DFT results

[r2SCAN+rVV10] NaZn2InTe4 (I-42m): mean atomic volume = 32.4 Å^3/atom
[r2SCAN+rVV10] ordered Cs₀.₅Rb₁.₅NpS₃ (#12): mean atomic volume = 30.6 Å^3/atom
[r2SCAN+U] Rb₄LiPu₃O₁₂ (#87): mean atomic volume = 15.9 Å^3/atom
[DFT-r2SCAN] MgHfRhCu (#216): mean atomic volume = 15.9 Å^3/atom
[DFT-r2SCAN] Ti₂VMo (#216): mean atomic volume = 15.8 Å^3/atom
[DFT-r2SCAN] V2Ru3Ge2 (R3m): mean atomic volume = 14.5 Å^3/atom
[r2SCAN+rVV10] FeNb₂S₆ (#12): mean atomic volume = 19.2 Å^3/atom
[DFT-r2SCAN] Rb₃TeF₇ (#127): mean atomic volume = 19.4 Å^3/atom